DFT results

Formula  Symmetry  Case  Functional  Remark  Density of states within about 0.4 eV of the Fermi level [states/eV per atom]
monoclinic Co2Ni2Si3Ge5  Cm  neutral missing Si atom (V_Si) (site 3 of 3), cell size N_atoms = 36  r²SCAN  -  0.317
hexagonal Ni2Ge (dinickel germanide)  P6_3/mmc  -  HSE06  doubtful: the cells may be in different spin or electronic states, so their differences needn't come from the stated change  0.386
monoclinic MoReS3Se  Cm  -  rVV10  doubtful: the average over energy may be far from the value at the Fermi level itself, and can even change the other way  0.465
orthorhombic BaCaAu10  Pmmm  neutral Ca on the Au site (Ca_Au) (site 4 of 5), cell size N_atoms = 24  HSE06  -  0.342
rhombohedral PtAgCu2  R-3m  -  PBEsol  -  0.370
orthorhombic MgCd2  Fmmm  -  BLYP  -  0.368
Hf2Zr2MoC5  R3m  neutral Zr vacancy (site 2 of 2), 30-atom cell  HSE06  -  0.332
rhombohedral Ta6C3N  R3  -  OFR2  -  0.390
MoPt2-type WPt2  -  Mg substituting for W (Mg_W), 1 out of 9  r²SCAN  -  0.493
IrBi3O7  Cmcm  P substituting for Bi (4-fold site), 1 in 12  PBEsol  doubtful: the cell's symmetry or starting geometry may have kept it from a lower structure  0.317
Hf3N  P6322  -  LDA  doubtful: the average over energy may be far from the value at the Fermi level itself, and can even change the other way  0.565
cubic Ti6Al2N  Fm-3m  neutral missing Ti atom (V_Ti), cell size N_atoms = 36  HSE06  -  0.664
orthorhombic Ta2NbWSe8  Pmm2  Bi substituting for Se (Bi_Se) (next to 1 Ta and 2 W), 1 out of 16  r2SCAN-L  -  0.576
monoclinic Pd4Au3In2  C2/m  -  AM05  -  0.346
MoMnFeGa  F-43m  Sn substituting for Ga, 1 in 8  PBEsol  -  0.602
hexagonal TaZn2  P6_3/mmc  Li substituting for Zn (Li_Zn) (6-fold site), 1 out of 24  PBEsol  -  0.678